Computed values

Formula & Case & Theory & Remark & Result \\
\hline
gaseous GeCl3(NC4H8) & name: trichloro(pyrrolidino)germane & ωB97X-D3(BJ) & - & length of the shortest bond between central Ge and ligand Cl 2.118 Å; longest Ge–Cl distance from the central atom to a ligand 2.137 Å; r(Ge-N) 1.793 Å; min ∠Cl-Ge-Cl 107 degrees; largest Cl–Ge–Cl bond angle 110 degrees; min ∠Cl-Ge-N 110 degrees \\
gaseous GeCl3(OiPr) & - & PBE0-D3(BJ) & - & shortest center-to-ligand Ge-Cl distance 2.107 Å; longest Ge–Cl coordination distance at the Ge center 2.126 Å; Ge-O bond distance, center to ligand 1.731 Å; IAO charge on the central Ge 1.20 e; net atomic charge of the central germanium atom by Bader partitioning 2.13 e \\
gaseous GeCl4(py)⁺ & doublet, in loosely held pieces, cation of: tetrachloro(pyridine)germanium & ωB97X-D3(BJ) & DFT may falsely share the charge between the ion's pieces & Ge-Cl distance (min.) 2.079 Å; r(Ge-N) 3.427 Å \\
gaseous GeCl3Br⁻ & doublet, anion of: bromotrichlorogermane & ωB97X-D3(BJ) & - & length of the shortest bond between central Ge and ligand Cl 2.213 Å; longest Ge–Cl distance from the central atom to a ligand 2.319 Å; r(Ge-Br) 2.551 Å; min ∠Br-Ge-Cl 101 degrees; largest angle subtended at Ge by Br and Cl 146 degrees; min ∠Cl-Ge-Cl 100 degrees \\
gaseous GeCl2(OiPr)2 & - & PBE0-D3(BJ) & - & shortest center-to-ligand Ge-Cl distance 2.119 Å; longest Ge–Cl coordination distance at the Ge center 2.140 Å; Ge-O bond distance, center to ligand 1.742 Å; IAO charge on the central Ge 1.35 e; net atomic charge of the central germanium atom by Bader partitioning 2.25 e \\
gaseous GeCl2(NMe3)⁻ & doublet, in loosely held pieces, anion of: dichloro(trimethylamine)germanium & ωB97X-D3(BJ) & - & Ge-Cl distance (min.) 2.310 Å; r(Ge-N) 4.919 Å \\
gaseous GeCl3(NCO)⁻ & doublet, anion of: trichloro(isocyanato)germane & ωB97X-D3(BJ) & - & length of the shortest bond between central Ge and ligand Cl 2.207 Å; longest Ge–Cl distance from the central atom to a ligand 2.349 Å; r(Ge-N) 1.878 Å; min ∠Cl-Ge-Cl 102 degrees; largest Cl–Ge–Cl bond angle 151 degrees; min ∠Cl-Ge-N 96 degrees \\
gaseous GeCl4(NMe3) & name: tetrachloro(trimethylamine)germanium & ωB97X-D3(BJ) & - & length of the shortest bond between central Ge and ligand Cl 2.153 Å; longest Ge–Cl distance from the central atom to a ligand 2.188 Å; r(Ge-N) 2.320 Å; min ∠Cl-Ge-Cl 94 degrees; largest Cl–Ge–Cl bond angle 119 degrees; min ∠Cl-Ge-N 85 degrees \\
gaseous GeCl3(dmp)⁻ & doublet, anion of: trichloro(3-dimethylaminopropyl)germane & ωB97X-D3(BJ) & - & length of the shortest bond between central Ge and ligand Cl 2.263 Å; longest Ge–Cl distance from the central atom to a ligand 2.422 Å; Ge–C distance (center to ligand) 1.979 Å; r(Ge-N) 2.775 Å; min ∠C-Ge-Cl 96 degrees; largest angle subtended at Ge by C and Cl 99 degrees \\
gaseous GeCl3(NHtBu) & - & PBE0-D3(BJ) & - & shortest center-to-ligand Ge-Cl distance 2.128 Å; longest Ge–Cl coordination distance at the Ge center 2.143 Å; Ge-N bond distance, center to ligand 1.790 Å; IAO charge on the central Ge 1.11 e; net atomic charge of the central germanium atom by Bader partitioning 2.04 e \\
gaseous GeCl3(NSi2H6)⁻ & doublet, anion of: trichloro(disilylamino)germane & ωB97X-D3(BJ) & - & length of the shortest bond between central Ge and ligand Cl 2.221 Å; longest Ge–Cl distance from the central atom to a ligand 2.364 Å; r(Ge-N) 1.861 Å; min ∠Cl-Ge-Cl 100 degrees; largest Cl–Ge–Cl bond angle 154 degrees; min ∠Cl-Ge-N 95 degrees \\
gaseous GeCl4(NH3)⁻ & doublet, in loosely held pieces, anion of: amminetetrachlorogermanium & ωB97X-D3(BJ) & - & Ge-Cl distance (min.) 2.210 Å; r(Ge-N) 3.418 Å \\
gaseous GeCl3(OSiMe3)⁺ & doublet, cation of: trichloro(trimethylsiloxy)germane & ωB97X-D3(BJ) & - & length of the shortest bond between central Ge and ligand Cl 2.079 Å; longest Ge–Cl distance from the central atom to a ligand 2.109 Å; r(Ge-O) 1.783 Å; min ∠Cl-Ge-Cl 111 degrees; largest Cl–Ge–Cl bond angle 114 degrees; min ∠Cl-Ge-O 105 degrees \\
gaseous GeCl2(OH2)⁻ & doublet, in loosely held pieces, anion of: aquadichlorogermanium & ωB97X-D3(BJ) & - & Ge-Cl distance (min.) 2.324 Å; r(Ge-O) 4.139 Å \\
gaseous GeCl3(OSiMe3) & - & PBE0-D3(BJ) & - & shortest center-to-ligand Ge-Cl distance 2.112 Å; longest Ge–Cl coordination distance at the Ge center 2.127 Å; Ge-O bond distance, center to ligand 1.716 Å; IAO charge on the central Ge 1.21 e; net atomic charge of the central germanium atom by Bader partitioning 2.15 e \\
gaseous GeCl3(OMe) & name: trichloro(methoxy)germane & ωB97X-D3(BJ) & - & length of the shortest bond between central Ge and ligand Cl 2.102 Å; longest Ge–Cl distance from the central atom to a ligand 2.119 Å; r(Ge-O) 1.740 Å; min ∠Cl-Ge-Cl 108 degrees; largest Cl–Ge–Cl bond angle 110 degrees; min ∠Cl-Ge-O 107 degrees \\